DFT results

SCAN+rVV10 run on Ti3SiCN (space group P-3m1) finished: average DOS within approximately ±0.4 eV of the Fermi level = 0.323 states/eV per atom
HSE run on Al₂B₅N₅As₂ (space group R3m) finished: average DOS within approximately ±0.4 eV of the Fermi level = 0.074 states/eV per atom
HSE12 run on MoPd₆Zn (space group P4/mmm) finished: average DOS within approximately ±0.4 eV of the Fermi level = 0.235 states/eV per atom
optPBE-vdW run on Hf₅Zr₂C₃N₄ (space group Cm) finished: average DOS within approximately ±0.4 eV of the Fermi level = 0.246 states/eV per atom
HSE run on CuIn₅ (space group I4/mcm), Pt incorporated on the Cu sublattice (PtCu), 1 in 4 finished: average DOS within approximately ±0.4 eV of the Fermi level = 0.288 states/eV per atom
GGA-PBEsol run on MoAl4 (space group P1), Cd substituting for Al (site 2 of 7), 1 in 24 (remark: doubtful: it relaxed to a cell whose proportions differ from the given one's by over 8%) finished: average DOS within approximately ±0.4 eV of the Fermi level = 0.412 states/eV per atom
r²SCAN run on TaNb2Si4Ge2 (space group P1) finished: average DOS within approximately ±0.4 eV of the Fermi level = 0.295 states/eV per atom, Hill-averaged shear modulus G_H = 140.9 GPa, E_Hill = 334.2 GPa, alloy formation enthalpy from the C222 parent compounds TaNb₂Ge₆ and TaNb₂Si₆ = 20.21 meV atom⁻¹, Poisson's ratio (Hill) = 0.186, longitudinal acoustic velocity (polycrystalline average) = 6.905 km/s
DFT-LDA run on Mn₂Ru₄SbAs (space group P4/mmm) finished: average DOS within approximately ±0.4 eV of the Fermi level = 0.681 states/eV per atom, spin polarisation of the electronic states near the Fermi level = 61.00 %, maximum spin magnetic moment on a single atom = 3.329 Bohr magnetons, magnetocrystalline anisotropy energy E_MCA (positive favors an easy axis) = 0.099 meV atom⁻¹, magnetocrystalline anisotropy energy density (positive for an easy axis) = 1.141 MJ/m³, orbital magnetic moment of the most magnetic element = 0.048 Bohr magnetons
vdW-DF-cx run on Y₂OBr₂ (space group C2/m) finished: average DOS within approximately ±0.4 eV of the Fermi level = 0.516 states/eV per atom
r²SCAN run on WSi₄C₅ (space group R3m) finished: average DOS within approximately ±0.4 eV of the Fermi level = 0.194 states/eV per atom
r²SCAN run on Zr3NbAl12 (space group P4mm), Zn substituting for Al (site 2 of 8), 1 in 24 finished: average DOS within approximately ±0.4 eV of the Fermi level = 0.273 states/eV per atom
HISS run on Zn₁₃Al₂ (space group R-3m), neutral Zn vacancy (VZn) (6-fold site), 30-atom cell finished: average DOS within approximately ±0.4 eV of the Fermi level = 0.299 states/eV per atom
r²SCAN run on Ca2Cu4AlGe3 (space group C222), Fe substituting for Cu (site 2 of 3), 1 in 12 finished: average DOS within approximately ±0.4 eV of the Fermi level = 0.383 states/eV per atom, spin polarisation of the electronic states near the Fermi level = -2.58 %, maximum spin magnetic moment on a single atom = 2.732 Bohr magnetons
GGA-PBEsol run on TaCuAl₂ (space group P4/mmm) finished: average DOS within approximately ±0.4 eV of the Fermi level = 0.270 states/eV per atom
r2SCAN+rVV10 run on Zr₄FeCo (space group I422), neutral Zr vacancy (VZr), 24-atom cell finished: average DOS within approximately ±0.4 eV of the Fermi level = 0.992 states/eV per atom
r²SCAN run on TiIrCoAl (space group F-43m), Pt incorporated on the Ir sublattice (PtIr), 1 in 8 finished: average DOS within approximately ±0.4 eV of the Fermi level = 0.304 states/eV per atom, spin polarisation of the electronic states near the Fermi level = 96.96 %, total spin magnetic moment of the cell = 9 Bohr magnetons, maximum spin magnetic moment on a single atom = 1.355 Bohr magnetons
r²SCAN run on MgScPd₄Sn₂ (space group R-3m), neutral Mg vacancy (VMg), 32-atom cell finished: average DOS within approximately ±0.4 eV of the Fermi level = 0.432 states/eV per atom
r²SCAN run on AlB2-type ZrB2 (space group P6/mmm), Na substituting for Zr, 25% Na finished: average DOS within approximately ±0.4 eV of the Fermi level = 0.228 states/eV per atom
HISS run on chromium gallium carbide MAX phase, Pb incorporated on the Ga sublattice (PbGa), 1 in 8 finished: average DOS within approximately ±0.4 eV of the Fermi level = 0.211 states/eV per atom, spin polarisation of the electronic states near the Fermi level = 46.23 %, total spin magnetic moment of the cell = 46.83 Bohr magnetons, maximum spin magnetic moment on a single atom = 3.039 Bohr magnetons
r²SCAN run on Zn3CuO4 (space group Pm-3m) finished: average DOS within approximately ±0.4 eV of the Fermi level = 0.182 states/eV per atom
GGA-PBEsol run on MgV₂O₄ (space group I4₁/amd), Nb incorporated on the Mg sublattice (Nb_Mg), 1 in 4 (remark: not the ground state; doubtful: the cells may differ in a second way, such as a distortion that only some of them made, so their differences needn't come from the stated change) finished: average DOS within approximately ±0.4 eV of the Fermi level = 0.640 states/eV per atom
AM05 run on CaLa₂In₉ (space group P4/mmm), neutral La vacancy (VLa), 24-atom cell finished: average DOS within approximately ±0.4 eV of the Fermi level = 0.560 states/eV per atom
r²SCAN run on K₂ZrTaO₆ (space group Fm-3m) finished: average DOS within approximately ±0.4 eV of the Fermi level = 0.477 states/eV per atom
GGA-PBEsol run on ZrNb₃C₄ (space group R-3m), B incorporated on the C sublattice (BC) (next to 3 Nb and 3 Zr), 1 in 16 finished: average DOS within approximately ±0.4 eV of the Fermi level = 0.338 states/eV per atom